MgSnSeO$_6$ [P312] / r²SCAN+D3(BJ) / electron band mass: 0.37 mₑ